[SevenNet-0 (machine-learned potential)] AgAu2InSn2 (P-4m2, tetragonal): elastic constant C44 = 0.92 GPa, Poisson's ratio (Hill average) = 0.478
[r2SCAN] TaSSe, sheet, on the lattice of MoSSe: mean distance to the nearest neighbour = 2.479 Å, height between the outermost atoms = 3.304 Å, mean distance from the Ta site to its 6 nearest neighbours = 2.501 Å
[PBEsol] Cr3Rh4 (I4/mmm, tetragonal), +1.5% biaxial strain in the (001) plane: volume = 13 Å³/atom
[HSE06] monoclinic WO3 (P21/c, monoclinic), +1.5% biaxial strain in the (010) plane: calculated smallest direct gap = 2.489 eV; vs experiment: unstrained WO3 (P21/c): smallest direct gap 3.5 eV (direct optical gap, photoelectrochemical)
[rSCAN] wurtzite AlAs (P63mc, hexagonal): calculated smallest direct gap = 2.256 eV; vs experiment: AlAs (F-43m): smallest direct gap 3.13 eV
[AM05+SOC] NbCo2Ag (Fm-3m, cubic): calculated band gap = 0.0 eV
[SevenNet-0 (machine-learned potential)] CoPt5Zn4 (P4/mmm, tetragonal), +0.5% biaxial strain in the (001) plane: volume = 15 Å³/atom
[PBEsol] BaAuCdGe2 (I-4m2, tetragonal): formation energy = -0.5 eV/atom
[r2SCAN] ScMnGe (P-62m, hexagonal): density of states within about 0.2 eV of the Fermi level = 0.578 states/eV per atom, spin polarisation near the Fermi level = -25.44 %, shear modulus (Hill average) = 64.26 GPa, Young's modulus (Hill average) = 155.0 GPa, elastic constant C11 = 160.1 GPa, elastic constant C12 = 40.55 GPa
[BEEF-vdW] CaMgSb (I4/mmm, tetragonal): formation energy = -0.7 eV/atom
[SCAN] C4H4FN3O (P21/c), at 6 GPa: calculated band gap = 3.4 eV
[r2SCAN] NbSeSH (R3m, rhombohedral), -3% uniaxial strain along [11-20] (remark: doubtful): mean electron effective mass = 0.66 m_e
[SevenNet-0 (machine-learned potential)] Ti3MoMn4 (Fmmm, orthorhombic): lowest optical phonon at the zone centre (negative if imaginary) = 65.87 cm⁻¹
[r2SCAN] VW3Se6Te2 (P-6m2, hexagonal): spin polarisation near the Fermi level = -31.31 %, largest spin moment on one atom = 0.987 μB
[vdW-DF-C09] Lu2Si2S7 (C2/m, monoclinic) (remark: doubtful: it includes the strain energy of another functional's geometry): formation energy = -1.2 eV/atom
[PBEsol] Cu3SbTe4 (I-42m, tetragonal), +3% biaxial strain in the (001) plane: calculated band gap = 0.0 eV